DFT results

MgO (Fm-3m), Sc on Mg's site next to Ti on Mg's site, charge +1, spin 1, about C2v symmetry, nucleus: O with 5 Mg at 2.10 to 2.13 Å and 1 Ti at 2.13 Å, 2.13 Å from the atom with the most spin, mean of 2 alike by r2SCAN on HSE06 geometries (remark: in a test radical the isotropic part was over 25% off the all-electron value) => ¹⁷O hyperfine coupling (Axx + Ayy + Azz)/3 -1.78 MHz, A_dip(¹⁷O) (A∥ = A_iso + 2A_dip) -1.95 MHz
α-Al₂O₃ (R3̄c), Niᵢ, charge +2, spin 1, about S6 symmetry, nucleus: O with 4 Al at 1.85 to 1.99 Å, 4.62 Å from the atom with the most spin, mean of 6 alike by PBEsol on HSE06 geometries => ¹⁷O hyperfine coupling (Axx + Ayy + Azz)/3 -0.82 MHz, A_dip(¹⁷O) (A∥ = A_iso + 2A_dip) -0.38 MHz, electric quadrupole interaction constant eQV_zz/h of O-17 2.26 MHz, spin density integrated over the atom's Voronoi cell 0.004 electrons